Simulation summary

[r²SCAN+U] rhombohedral NiSnF₆ (space group R3̄): maximum magnetic moment on an individual atom = 1.76 μB, Js = 0.00 T, E(lowest non-FM order) − E(FM) = -1.2 meV per magnetic atom
[r²SCAN+rVV10] cubic K₄Sr(CN₂)₃ (space group Im3̄m), (100) face: γ_surf = 0.67 J/m2